DFT results

RPBE on rescaled r2SCAN geometries predicts that an isolated 1.05 nm thick (10-11) slab of Re (space group P6_3/mmc, hexagonal) (10 atomic layers thick, outermost Re layer on each side 0.35 Å from the subsurface layer before relaxation) has a N(EF) of 0.910 states/(eV atom).

LDA on PBEsol geometries gives magnesium atoms randomly occupying rhodium lattice sites in Rh (space group Fm-3m, cubic) (12.0 for every 100 atomic sites of the perfect crystal) a N(EF) of 1.2 states/(eV atom).

DFT (PBEsol) predicts that amorphous solid Ru45W30N25 (from a melt-quench simulation) (remark: a learned potential made the glass) has an electronic density of states at the Fermi energy of 0.65 states/(eV atom).

LDA on PBEsol geometries gives tungsten atoms randomly occupying aluminum lattice sites in ScAl3 (space group Pm-3m, cubic) (8% of Al sites, equivalent to 5.8 per 100 total lattice sites) a N(EF) of 0.40 states/(eV atom).

LDA on PBEsol geometries gives sulfur atoms randomly occupying copper lattice sites in Cu (space group Fm-3m, cubic) (12.0 for every 100 atomic sites of the perfect crystal) a N(EF) of 0.27 states/(eV atom).

DFT (r2SCAN) gives an isolated 1.14 nm thick (110) slab of WSi2 (space group I4/mmm, tetragonal) (5-atomic-layer slab, ordered Cl adsorption on the top side at a coverage of 5.6 × 10¹⁴ atoms/cm²) a density of states at the Fermi energy per conductor atom of 0.506 states/(eV atom).

DFT (PBEsol) predicts that amorphous solid Ru48W12C40 (from a melt-quench simulation) (remark: some light atoms bonded to each other; a learned potential made the glass) has an electronic density of states at the Fermi energy of 0.58 states/(eV atom).

PBEsol on rescaled r2SCAN geometries gives an isolated 2.84 nm thick (10-10) slab of Al3Ni2 (space group P-3m1, trigonal) (25 atomic layers, symmetric Al termination) a N(EF) of 0.279 states/(eV atom).

PBEsol + non-self-consistent spin-orbit coupling on rescaled r2SCAN geometries predicts that a free-standing 0.97 nm diameter [10-10] nanowire of NbSi2 (space group P6222) (42 atoms per repeat, as Nb14Si28) has a N(EF) of 0.401 states/(eV atom).

PBEsol on rescaled r2SCAN geometries predicts that an isolated 1.32 nm thick (101) slab of Pt2Si (space group I4/mmm, tetragonal) (12-atomic-layer slab, Pt-terminated on both sides, unrelaxed spacing of 0.82 Å to the subsurface Si layer) has a N(EF) of 0.342 states/(eV atom).

PBEsol on rescaled r2SCAN geometries predicts that an isolated 1.46 nm thick (110) slab of OsSi (space group Pm-3m, cubic) (number of atomic layers N = 7) has a N(EF) of 0.368 states/(eV atom).

DFT (PBEsol) gives tungsten atoms randomly occupying aluminum lattice sites in Al2Cu (space group I4/mcm, tetragonal) (18% of Al sites, equivalent to 11.9 per 100 total lattice sites) (remark: a cell changed shape, which a film might not allow) a N(EF) of 0.40 states/(eV atom).

r2SCAN on PBEsol geometries predicts that amorphous solid Ni54Al36C10 (from a melt-quench simulation) (remark: some light atoms bonded to each other; not fully relaxed; a learned potential made the glass) has an electronic density of states at the Fermi energy of 0.39 states/(eV atom).

PBEsol + non-self-consistent spin-orbit coupling on rescaled r2SCAN geometries predicts that a free-standing 1.9 nm thick (10-10) film of Pt2Al3 (space group P-3m1) (16 atomic layers, both faces Al-terminated) has a N(EF) of 0.151 states/(eV atom).

RPBE on rescaled r2SCAN geometries gives a free-standing [110] nanowire (d = 0.76 nm) of Al2Pt (space group Fm-3m, cubic) (11 atoms/cell, cell formula Al7Pt4) (remark: run without spin, though it may be magnetic) a N(EF) of 0.990 states/(eV atom).

DFT (r2SCAN) gives an isolated 2.2 nm thick (110) slab of Al3Os2 (space group I4/mmm, tetragonal) (number of atomic layers N = 10) a N(EF) of 0.489 states/(eV atom).

RPBE on rescaled r2SCAN geometries predicts that a free-standing 1.6 nm diameter [2-1-10] nanowire of Al3Ir (space group P63/mmc) (56 atoms per repeat, as Al42Ir14) (remark: partly reconstructed from the ideal cut; a slightly lower magnetic state may exist) has a N(EF) of 0.315 states/(eV atom).

DFT (PBEsol) predicts that ruthenium atoms randomly occupying iridium lattice sites in Ir (space group Fm-3m, cubic) (5.8 for every 100 atomic sites of the perfect crystal) has a N(EF) of 0.87 states/(eV atom).

DFT (r2SCAN) predicts that a free-standing 3.08 nm thick (100) film of TaN (space group Fm-3m) (14 atomic layers) (remark: partly reconstructed from the ideal cut) has a N(EF) of 0.397 states/(eV atom).

DFT (r2SCAN) gives an isolated 0.69 nm thick (100) slab of NbAs (space group I4_1md, tetragonal) (number of atomic layers N = 4) (remark: magnetic here, unlike the bulk, perhaps spuriously; functionals differ widely on its moments; another spin state competes) a N(EF) of 0.547 states/(eV atom).

RPBE on rescaled r2SCAN geometries predicts that a free-standing 2.32 nm thick (0001) film of VSi2 (space group P6222) (11 atomic layers) has a N(EF) of 0.645 states/(eV atom).

r2SCAN on PBEsol geometries gives tin atoms randomly occupying silicon lattice sites in NiSi (space group Pnma, orthorhombic) (24% of Si sites, equivalent to 12.0 per 100 total lattice sites) a N(EF) of 0.28 states/(eV atom).

DFT (PBEsol) gives randomly distributed Si vacancies in RhSi (space group Pnma, orthorhombic) (24% of Si sites, equivalent to 12.0 per 100 total lattice sites) (remark: the lattice partly rebuilt itself on relaxing; a cell changed shape, which a film might not allow; not fully relaxed) a N(EF) of 0.43 states/(eV atom).

r2SCAN on PBEsol geometries predicts that silicon atoms randomly occupying cobalt lattice sites in Co2Si (space group Pnma, orthorhombic) (5% Co-site defects, equivalent to 3.1 in every 100 lattice sites, spins initialized ferromagnetically) (remark: any ferromagnetism of this host is weak, and may not be real; this functional tends to overestimate metals' moments) has a N(EF) of 0.48 states/(eV atom).